Computed values

tetragonal SMoO6 [P4/mbm] by PET-OMat-S (machine-learned potential) => lowest zone-center optical phonon frequency (negative if imaginary) -543.8 cm-1